| crystal | case | method | remark | result |
|---|---|---|---|---|
| CHC(C)OH* → CHC(C)O* + H* on Ir(100) | - | optB88-vdW//rev-vdW-DF2 | the same calculation in rev-vdW-DF2 missed its lab check | barrier height from the adsorbed reactant to the transition state 1.35 eV |
| surface reaction cyclo[C(O)CHCH2CHCHCHCHCH](ads) → cyclo[CCHCH2CHCHCHCHCH](ads) + O(ads) on Rh(100) | - | rev-vdW-DF2 | this method missed its lab check | barrier height from the adsorbed reactant to the transition state 1.39 eV |
| reaction CF* → C* + F* on Ru(0001) precovered with 3.9 CN per nm² | 1.02 nm² cell | optB88-vdW//rev-vdW-DF2 | the same calculation in rev-vdW-DF2 missed its lab check on clean surfaces' barriers | barrier height from the adsorbed reactant to the transition state 1.15 eV; reverse reaction barrier with respect to separately adsorbed products 1.08 eV; transition-state energy relative to that on the clean surface, both referenced to the gas phase 0.48 eV |
| HCOOH(ads) → HCO(ads) + OH(ads) on O-covered Mo(110), initial O coverage 6.2 atoms nm⁻² | 1.12 nm² cell | rev-vdW-DF2 | this method missed its lab check on clean surfaces' barriers; the layer rearranges into a higher form than its reference, and a lower one may exist | barrier height from the adsorbed reactant to the transition state 0.33 eV; reverse reaction barrier with respect to separately adsorbed products 1.65 eV; transition-state energy relative to that on the clean surface, both referenced to the gas phase 0.47 eV |